Simulation summary

| Formula | Method | Remark | Thermodynamic threshold energy at 0 K [eV] |
|---|---|---|---|
| dissociative electron capture by gaseous CdI2 to give CdI + I⁻ | PBE0-D3(BJ)//ωB97X-D3(BJ) | not checked against measurements | -0.10 |
| gas-phase dissociative ionization e⁻ + AlCpCl2 → AlCl2 + Cp⁺ + 2 e⁻ | ωB97M-V//ωB97X-D3(BJ) | not checked against measurements | 11.84 |
| gas-phase dissociative ionization e⁻ + MoMe2 → MoMe⁺ + CH3 + 2 e⁻ | CCSD(T)//ωB97X-D3(BJ) | not checked against measurements | 9.66 |
| gas-phase dissociative electron attachment e⁻ + HfCl3(NHtBu) → HfCl3⁻ + NHtBu | ωB97M-V//ωB97X-D3(BJ) | not checked against measurements | 3.23 |